First-principles data

Boltzmann equation in PET-MAD, on a structure that the potential relaxed and DFT didn't run on wurtzite-derived Zn3MoN4, temperature: 300, grain: 50 finished: average lattice thermal conductivity at 300 K for a grain size of 50 nm (BTE, machine-learning potential) = 10.27 W/m-K